Calculated properties

With GGA-PBEsol, we obtain for Ag2TlPBr6 (R-3) (remark: without LO-TO splitting) a highest optical phonon frequency at Γ of 237 cm-1. Calculations on SrCaSn3O8 (Cm) with r2SCAN meta-GGA yield a calculated band gap Eg of 3.14 eV. With DD-r2SCANH, we obtain for K2SnPbF6 (Pm) a calculated band gap Eg of 6.48 eV. Calculations on RbGaPH (P3m1) with GGA-PBEsol yield an E_form of -0.38 eV atom⁻¹.